Computed values

A neutral P vacancy (site 2 of 2) in Ga6P2AsSb3 in P1 (24-atom cell) was studied in r2SCAN, where its average outward breathing displacement of the defect's nearest neighbours equals -0.159 Å and its maximum change in position of a host atom equals 0.658 Å. Within r2SCAN, a silver-for-copper substitution in RhPtCuAl in F-43m (1 of 8 replaced) is found to have a lattice constant a of 5.998 Å, an average distance from the dopant site to its 8 nearest neighbors of 2.672 Å and a relative change in volume per atom of 1.458 %. A neutral Hg vacancy (site 3 of 3) in CdHg3ZnS5 in Cm (30-atom cell, from the pure elements) was studied in r2SCAN, where its defect formation enthalpy ΔHf equals 2.70 eV. Within r2SCAN, an arsenic-for-tin substitution in Ca4ZnSn2 in R-3m (1 of 8 replaced) is found to have a lattice constant a of 5.287 Å, a c-axis lattice parameter of 25.90 Å, an average distance from the dopant site to its 8 nearest neighbors of 3.158 Å and a relative change in volume per atom of -2.456 %. Ti3CoRu2Si3 in Amm2 was studied in r2SCAN, where its mass density equals 6.571 g/cm³, its ⟨dNN⟩ equals 2.432 Å, its lattice constant a equals 3.609 Å, its lattice constant b equals 11.02 Å, its c-axis lattice parameter equals 6.210 Å and its Co–neighbour distance averaged over the 12 closest atoms equals 2.667 Å. Within PBEsol, a (111) film of Pd6Zn2B (roughly 9 angstroms thick, using the ordered phase's crystallographic axes, outermost palladium atoms replaced by rhodium) is found to have a ⟨dNN⟩ of 2.177 Å, a separation of the outermost nuclei along the surface normal of 6.754 Å and a nearest-neighbour distance from a substitution site to the rest of the slab of 1.996 Å. Zr3TiSe8 in R-3m was studied in HSE06+D3, where its theoretical Eg (direct) equals 0.639 eV. The (110) facet of cadmium fluoride (CdF2) in P42/mnm (18.1 Å thick) was studied in r2SCAN+SOC, where its ionization potential equals 8.26 eV. When CdF2 (Fm-3m) is measured, the ionisation energy is 11.7 eV (photoemission threshold, UPS). Within HSE06, the (11-20) surface of ScSe in P-6m2 (9.0 Å film) is found to have a work function of 3.14 eV. A bromine-for-tellurium substitution in kesterite Cu2ZnGeTe4 (1 of 16 replaced) was studied in r2SCAN+SOC (remark: doubtful: it includes the strain energy of another functional's geometry), where its substitutional energy equals -0.03 eV. Within MGGAC, TaWCr2(110) in Fm-3m (8.6 Å thick) is found to have a work function of 4.90 eV. Within r2SCAN, a gallium-for-indium substitution (site 2 of 3) in In5Se6 in C2/m (1 of 15 replaced) is found to have a substitutional energy of 0.49 eV. Ta5Fe(101) in P4/mmm (9.1 Å thick) was studied in r2SCAN, where its surface energy γ equals 2.87 J/m². Within MS-PBEl, La5FeAg2(010) in Pbam (12.2 Å thick) is found to have a mean density of states in a window of roughly ±0.2 eV centred on EF of 0.910 states/eV per atom. A germanium-for-silicon substitution (site 4 of 4) in IrPt2PdSi4 in Pm (6.25% Ge substitution) was studied in revTPSS, where its mean density of states in a window of roughly ±0.4 eV centred on EF equals 0.238 states/eV per atom. Within r2SCAN, TaW6Al in P4/mmm is found to have a lattice constant a of 4.484 Å and a c-axis lattice parameter of 6.363 Å. Within r2SCAN, a zinc-for-aluminum substitution in Pt3Al in P4/mbm (12.5% Zn substitution) is found to have a lattice constant a of 5.469 Å, a c-axis lattice parameter of 7.890 Å, an average distance from the dopant site to its 10 nearest neighbors of 2.697 Å and a relative change in volume per atom of 0.021 %. Within HSE06, a platinum-for-iridium substitution in MgIrP in P21/c (1 of 8 replaced) is found to have a mean density of states in a window of roughly ±0.4 eV centred on EF of 0.160 states/eV per atom. Within HSEsol+SOC, the (10-10) surface of Ti6Bi2P in P-62m (6.3 Å film) (remark: doubtful: it includes the strain energy of another functional's geometry) is found to have a surface energy γ of 1.39 J/m². Within HSEsol, FeRhCu2 in I-4m2 is found to have a theoretical band gap Eg of 0.00 eV. Ta3W2C5 in Immm was studied in MACE-MPA-0 (machine-learned potential), where its B0 equals 374 GPa. A palladium-for-cobalt substitution in WMoIr3Co3 in P-6m2 (1 of 9 replaced) was studied in PBEsol, where its mean density of states in a window of roughly ±0.4 eV centred on EF equals 0.779 states/eV per atom, its spin polarization near EF equals 1.31 %, its net magnetic moment of the simulation cell (spin only) equals 3.911 μB and its maximum local spin moment equals 0.658 μB. Within HSE06, an iodine-for-tellurium substitution (site 3 of 4) in Hg3SeTe2 in P3m1 (1 of 16 replaced) is found to have a theoretical energy gap between occupied and unoccupied states of 0.000 eV. An arsenic-for-silicon substitution in andalusite (Al2SiO5) (1 of 4 replaced) was studied in PBEsol+U, where its net magnetic moment of the simulation cell (spin only) equals 1 μB and its maximum local spin moment equals 0.229 μB. S substituting for O (6-fold site) in La2CuO4 in Cmce (1 in 16) was studied in r2SCAN+D3(BJ), where its substitutional energy equals 3.49 eV. A manganese-for-hafnium substitution in HfZrV4 in F-43m (1 of 4 replaced) was studied in PBEsol, where its lattice constant a equals 7.189 Å, its average distance from the dopant site to its 16 nearest neighbors equals 2.965 Å and its relative change in volume per atom equals -1.936 %. An iron-for-bismuth substitution in trirutile-type MgBi2O6 (1 of 8 replaced) was studied in r2SCAN, where its lattice constant a equals 4.804 Å, its c-axis lattice parameter equals 9.608 Å, its average distance from the dopant site to its 6 nearest neighbors equals 1.891 Å and its relative change in volume per atom equals -3.130 %. Within MACE-MPA-0 (machine-learned potential), Ta2Nb3Pt in Cmmm is found to have a volume per atom of 17.8 Å3/atom. Within rMS-RPBEl, a cobalt-for-nickel substitution in Ba3NiO4 in R-3c (1 of 4 replaced) is found to have a net magnetic moment of the simulation cell (spin only) of 8.999 μB and a maximum local spin moment of 2.385 μB. Within PBEsol, a zinc-for-platinum substitution (site 4 of 5) in Pt5Cu3 in P1 (1 of 15 replaced) is found to have a substitutional energy of -0.84 eV. Li substituting for Hg in Cd3HgS2Se2 in R3m (1 in 4) was studied in PBEsol, where its substitutional energy equals -0.93 eV. Within TASK, a tin-for-gallium substitution in Hf4FeGa in P4/mcc (1 of 4 replaced) is found to have a mean density of states in a window of roughly ±0.4 eV centred on EF of 0.810 states/eV per atom.